Simulation summary

Q: What does PBEsol on r2SCAN geometries give for the recoil ejection of SiF from the surface of dimerized Si(100) (2×1) carrying 3.4 F atoms/nm² on former Cl sites of an adlayer of one Cl per dimer atom (T = 0 K, supercell area 1.18 nm², outward normal recoil of the whole SiF species, with its Si atom 1.93 Å deeper than the topmost atom and 3 Si–Si bonds to the surface) (remark: the same calculation in r2SCAN missed its lab check on differences between elements' cohesive energies)?
A: The frozen-atom removal energy (to take neutral SiF far away with every atom frozen) is 6.17 eV.